Computed values

At the ωB97M-V//ωB97X-D3(BJ) level, the gas-phase dissociation GeMeF⁻ → GeMe⁻ + F (remark: not checked against measurements) shows an energy of dissociation at 0 K of 5.32 eV.

According to ωB97M-V//ωB97X-D3(BJ), the gas-phase dissociation SiHF2I⁻ → SiF2I + H⁻ (remark: not checked against measurements) has an energy of dissociation at 0 K of 3.67 eV.